PBEsol gives Cd₂PbSSeTe [#107] a bulk elastic modulus of 60 GPa.

PBEsol gives PtLi₂Cu₄ [#139] a bulk elastic modulus of 107 GPa.

PBEsol predicts that Y₆Pd₂LiAg₃ [#107] has a bulk elastic modulus of 73 GPa.

GAM gives Nb₃AsP₂ [#43] a bulk elastic modulus of 184 GPa.

rVV10 predicts that BeZnI₄ [#23] has a bulk elastic modulus of 12 GPa.

PBEsol gives Ti6Mn3Tl2In [Cmmm] (remark: doubtful: it relaxed to a cell whose proportions differ from the given one's by over 8%) a bulk elastic modulus of 130 GPa.

PBEsol predicts that InGa₂N₂As [#44] has a bulk elastic modulus of 91 GPa.

SevenNet-l3i5 (machine-learned potential) predicts that LaInF₆ [#148] has a bulk elastic modulus of 34 GPa.

PBEsol predicts that Rb2SBr4 [I4/mmm] has a bulk elastic modulus of 10 GPa.

PBEsol predicts that Sn₄GeSe₅ [#79] has a bulk elastic modulus of 50 GPa.

PBEsol gives TaVW2 [P2/m] a bulk elastic modulus of 260 GPa.

PBEsol predicts that NiCuAl₂ [#156] has a bulk elastic modulus of 124 GPa.

SevenNet-0 (machine-learned potential) predicts that PdCu2Sn4 [R-3m] has a bulk elastic modulus of 71 GPa.

SevenNet-0 (machine-learned potential) predicts that YTl2BiSeS3 [Pm] has a bulk elastic modulus of 38 GPa.

PBEsol predicts that ZrNbVN₃ [#8] has a bulk elastic modulus of 293 GPa.

PET-OMAD-S (machine-learned potential) gives Mg2CdZnSe4 [Amm2] a bulk elastic modulus of 50 GPa.

LDA predicts that Zr₂Ir₂BiSb [#115] has a bulk elastic modulus of 164 GPa.

HISS predicts that NbPd₂Cu [#123] (remark: doubtful: it relaxed to a cell whose proportions differ from the given one's by over 8%) has a bulk elastic modulus of 161 GPa.

PET-OMat-S (machine-learned potential) predicts that LiMgTlO3 [Imm2] has a bulk elastic modulus of 96 GPa.

PBEsol gives BeIn₂SiN₄ [#121] a bulk elastic modulus of 170 GPa.

MACE-MPA-0 (machine-learned potential) predicts that MgLu2HfO6 [R3] has a bulk elastic modulus of 143 GPa.

PET-MAD-S 1.6 (machine-learned potential) predicts that CaTiPt2Ga [I-4m2] has a bulk elastic modulus of 114 GPa.

MACE-MPA-0 (machine-learned potential) gives Mg3PtCu2 [P4/mmm] (remark: doubtful: the cell is unstable against strain in DFT) a bulk elastic modulus of 78 GPa.

PBEsol gives Th₂P₂Se [#164] a bulk elastic modulus of 89 GPa.